Simulation summary

We ran r²SCAN+rVV10 on AlMe3 adsorbed on Si0.5Ge0.5(100)-(2×1), with one Cl on each dimer atom (molecularly adsorbed at 0.82 per nm²) (remark: one random arrangement of the alloy; at best metastable, as a reacted form is lower in r2SCAN+rVV10) and found that its minimum Al-Cl distance between adsorbate Al and surface Cl is 2.77 Å and its maximum adsorption-induced Al–C bond length change is 0.012 Å.
When AlCl3 adsorbed on α-cristobalite SiO2(101) with 4.9 Cl per nm² (coverage 0.61 per nm², intact) is calculated with r²SCAN+rVV10, the minimum Al-Cl distance between adsorbate Al and surface Cl is 2.47 Å and the maximum adsorption-induced Al–Cl bond length change is 0.032 Å.
We ran r²SCAN+rVV10 on AlMe3 adsorbed on chlorinated monoclinic HfO2(-111), with 2.3 terminal Cl and 6.9 bridging Cl per nm² (molecularly adsorbed at 0.76 per nm²) and found that its minimum Al-Cl distance between adsorbate Al and surface Cl is 2.59 Å and its maximum adsorption-induced Al–C bond length change is 0.019 Å.